Computed values

orthorhombic HgGeTe (space group Pnma) | r2SCAN with spin-orbit coupling | signed inversion gap at the r2SCAN level (positive if normal, negative if inverted): -0.69 eV
Ni2ZnGe (space group Fm-3m) | r2SCAN with spin-orbit coupling | signed inversion gap at the r2SCAN level (positive if normal, negative if inverted): -2.70 eV